With GW (G0W0@PBE), we obtain for tetragonal Pb2SnTiO6 in #99 a calculated min. direct gap of 3.807 eV. In experiments on MgSiO3 (enstatite, Pbca), the band gap is 8.8 eV (300 K, normal-incidence specular reflectance). With DFT-LDA, we obtain for akimotoite (magnesium metasilicate) a calculated min. direct gap of 6.531 eV. Calculations on K3LaI6 in Fm-3m with vdW-DF-cx yield a calculated min. direct gap of 3.351 eV. Calculations on monoclinic CdZnO2 in #8 (12 GPa) with HSEsol yield a calculated min. direct gap of 1.528 eV.